Calculated properties

Crystal & Space group & System & Method & Remark & Result \\
\hline
O-transfer step from adsorbed OOH to the Ru(0001) surface, OOH* → OH* + O* & - & - & optB88-vdW//rev-vdW-DF2 & not checked against measurements; a bond is so stretched that an adsorbate may be little more than its pieces & ΔEr (each adsorbed species calculated separately) -3.74 eV \\
a-InGaZnO4 (cooling rate 3 K/ps) & - & O atom (bonded to 1 In and 2 Ga; 3.16 Å from the defect) at an O vacancy (charge 0; the missing O was bonded to 2 Ga and 2 Zn; nearest metals Ga at 1.5 Å, Zn at 1.8 Å, Zn at 1.9 Å, Ga at 2.4 Å and Zn at 3.5 Å) & LAK on r2SCAN geometries & such values missed their lab check; a learned potential made the glass; the sign means little, as η is near 1 & ¹⁷O quadrupole coupling constant (C_Q) -4.26 MHz \\
SiBr4 on unpassivated TiN(100) & - & molecularly adsorbed at 0.86 per nm² & r2SCAN+rVV10 & partly dissociated, with a bond stretched by over 18%; at best metastable, as a reacted form is lower in r2SCAN+rVV10 & shortest Br-Ti bond length between adsorbate and surface 2.60 Å; shortest Si-N bond length between adsorbate and surface 1.88 Å; largest adsorption-induced change in Br-Si bond length 0.476 Å \\
silanol-terminated SiO2(101) in the α-cristobalite structure, αOH = 4.9 OH/nm² (single silanols only) & - & reaction O-WCl4* + H2O → O-WCl3(OH)* + HCl (co-reactant's ligand exchange; following O-H* + WCl5 → O-WCl4* + HCl; the grafted W is bonded to one O and one OH of the surface), 1.63 nm² slab cell & r2SCAN+rVV10 & not checked against measurements & pre-reaction adsorption energy, negative when bound -1.35 eV; reaction energy ΔE, separated reactants → separated products 0.21 eV; E(separated products, best site found) − E(separated reactants) -0.19 eV; energy of the adsorbed products relative to the separated reactants, before desorption -0.24 eV; E_des (product) 0.45 eV \\
freestanding (010)-oriented HfO2 thin film 8 cation layers thick, cut from the ferroelectric orthorhombic Pca2_1 phase & - & polar axis along c, 2 H2O adsorbed on each surface per 26 Å² cell & r2SCAN+rVV10 & not checked against measurements & avg. bond length (cation layer no. 1 from the surface, top/bottom avg.) 2.120 Å; avg. bond length (cation layer no. 2 from the surface, top/bottom avg.) 2.132 Å; avg. bond length (cation layer no. 3 from the surface, top/bottom avg.) 2.132 Å; avg. bond length (cation layer no. 4 from the surface, top/bottom avg.) 2.131 Å \\
*MoI4 + *SiH3 → *MoI3 + *SiH3I on Si-terminated Mo3Si(110) & - & - & rev-vdW-DF2 & this method missed its lab check; a lower minimum lies just before the saddle; only an estimate, as no saddle converged & activation energy Ea (reference: reactants adsorbed separately) 1.09 eV \\
Ge & Fd-3m & interstitial Ni at the coherent twin boundary on (111), charge 0 & PBEsol on rescaled r2SCAN geometries (VASP) & not checked against measurements & segregation energy at the lowest-energy site in the fault (negative = bound) -0.165 eV \\
KTaO3 (perovskite) & - & film orientation: (001), biaxial strain: -3%, SG: P4mm, axes: pseudocubic, a ≤ b & r2SCAN+rVV10 & not checked against measurements; functionals give different space groups & site-averaged Ta polar displacement δa 0.000 Å; average Ta polar off-centering along b 0.000 Å; mean Ta polar displacement ⟨uc⟩ 0.189 Å \\
one Ga atom on free-standing monolayer 1H-WS2 with a vacancy of one W and three of its S neighbours (cut from the upper face) & - & where it lands from above, in a periodic sheet of 77 atoms & r2SCAN+rVV10 & - & E_HOMO vs. vacuum level on the side with the atom -5.19 eV; E_LUMO − E_vac (atom side) -4.83 eV \\
bare Cu(111) & - & reaction [C5H4N]* + Ru(EtCp)2 → EtCp* + [C5H4N]Ru(EtCp)* (Ru(EtCp)2 = bis(ethylcyclopentadienyl)ruthenium) at a full inhibitor layer of pyridine (bound by pyridine → C5H4N* + ½ H2; 4.7 per nm²), 1.48 nm² cell, gas at 10 Pa & transition-state theory on r2SCAN+rVV10 & not checked against measurements; from a constrained structure, not a true saddle; the final products' energy is unknown; with estimated vibrations & log10 of the site-normalized net reaction rate in s⁻¹ at 150 °C, with competing channels neglected -74.3; log10 of the site-normalized net reaction rate in s⁻¹ at 250 °C, with competing channels neglected -60.2; log10 of the site-normalized net reaction rate in s⁻¹ at 350 °C, with competing channels neglected -50.6 \\
inward diffusion of H at the Si-terminated PtSi(011) surface & - & axes b < a < c, 1.3 H atoms/nm², from its most stable site up to 2.37 Å deep to that 2.37 to 4.73 Å deep, no tunneling & r2SCAN+rVV10 + harmonic transition-state theory on rescaled rev-vdW-DF2 geometries and vibrations & not checked against measurements; a host atom moved far off its site; a lower route may have been missed & lg(k/s⁻¹) at 200 °C 3.2; lg(k/s⁻¹) at 300 °C 4.9; lg(k/s⁻¹) at 400 °C 6.1 \\
Ta_Ni defect 2.1 Å beneath the Al/Ni-terminated (110) surface of NiAl & - & - & RPBE on rescaled rev-vdW-DF2 geometries & the same calculation in rev-vdW-DF2 missed its lab check on pure metals & substitution energy of Ta for Ni relative to solid Ta and ferromagnetic bulk Ni 2.32 eV; energy of segregation from the corresponding site 4.2 Å deep to this site (negative if favorable) -0.13 eV \\